Computed values

formula; space group; case; measured; theory; remark; result
Hf6SiBi2; P31m; neutral bismuth-site vacancy, 27-atom cell; -; HSE06; -; density of electronic states g(E) within roughly 0.4 eV on either side of the Fermi level 0.418 states/eV per atom
AgAuHg2S2; P-1; -; -; GW (G0W0 from r²SCAN); -; theoretical band-gap energy 1.39 eV
ordered Sc0.75In0.25N; Pmmn; (010) facet, 11.3 Å film; -; TASK; -; electron affinity 1.98 eV
Ni6Zn2C; Fm-3m; -; -; HISS; -; density of electronic states g(E) within roughly 0.4 eV on either side of the Fermi level 0.145 states/eV per atom
HfSe3; P21/m; -; -; HSE06+D3; -; mean interlayer distance 9.521 angstrom
Ag6Cu5Al; Amm2; neutral silver-site vacancy (next to 8 Ag, 2 Al and 2 Cu), 36-atom cell, from the pure elements; -; PBEsol; -; E_form 0.66 eV
CdSnAsSb; Cc; (010) facet, 13.4 Å film; -; PBEsol; -; surface energy σ 0.48 J/m^2
LiAg3Cl4; I-42m; (100) facet, 8.7 Å film; -; r²SCAN; -; VBM depth below vacuum 7.34 eV
ZrNi3Ge2; P63/mmc; -; -; MACE-MPA-0 (machine-learned potential); -; bulk modulus 165 GPa
Y4PtIn3; P4/mmm; -; -; PBEsol; -; frequency of the lowest Γ-point optical mode (negative values denote imaginary frequencies) 46.49 cm-1
Ni5GeSi; P4/mmm; -; -; PBEsol; -; density of electronic states g(E) within roughly 0.4 eV on either side of the Fermi level 0.462 states/eV per atom
MoFe2Pt3; P4/mmm; (101) facet, 10.5 Å film; -; HSE06; -; work function Φ 4.62 eV
Th2Tl2Au2SeS5; Amm2; -; -; HSE06; doubtful: it includes the strain energy of another functional's geometry; formation energy referenced to the Cmcm phases of ThTlAuSe3 and ThTlAuS3 2.516 meV/atom
CaPd2Au4; I4/mmm; (101) facet, 4.2 Å film; -; HSE06; doubtful; density of electronic states g(E) within roughly 0.2 eV on either side of the Fermi level 0.270 states/eV per atom
CuTa2O6; Imm2; (100) facet, 11.3 Å film; -; r²SCAN+D3(BJ)-ATM; doubtful: it includes the strain energy of another functional's geometry; surface energy σ 1.26 J/m^2
NbPt3; Pmmn; (100) surface, 6.8 Å film; -; r²SCAN; -; density of electronic states g(E) within roughly 0.2 eV on either side of the Fermi level 0.422 states/eV per atom
Mo3Rh; Pm-3n; -; -; LDA; -; density of electronic states g(E) within roughly 0.4 eV on either side of the Fermi level 1.195 states/eV per atom
Pb2RuBiO6; P21/c; -; -; r²SCAN+rVV10; "not the ground state; doubtful: it includes the strain energy of another functional's geometry"; formation enthalpy -1.23 eV/atom
Ag2ZrCl6; R-3; (11-20) facet, 9.9 Å film; -; HSE06; -; theoretical lowest direct band-gap energy E_dir 3.885 eV
Cu2GeSeS2; Cc; -; -; TM; doubtful: it includes the strain energy of another functional's geometry; formation enthalpy -0.24 eV/atom
ordered Co2AlSi1.5Ge0.5; Cm; -; -; r²SCAN; -; volume per atom 12.3 Å³/atom
ErCoGa5; P4/mmm; neutral Ga vacancy (12-fold site), 28-atom cell, from the pure elements; -; r²SCAN; doubtful: it includes the strain energy of another functional's geometry; E_form 1.54 eV
Pt2CuAl; P4/mmm; In substituting for Pt, 1 in 16; -; HSE06; -; density of electronic states g(E) within roughly 0.4 eV on either side of the Fermi level 0.186 states/eV per atom
double perovskite Sr2FeReO6; I4/m; -; a = 5.56, c = 7.87 Å (double perovskite); r²SCAN; doubtful; "a-axis lattice constant 5.549 angstrom; lattice parameter c 7.929 angstrom; calculated density 6.982 g/cc; avg. NN distance r_NN 2.083 angstrom; shortest interatomic contact 1.935 angstrom"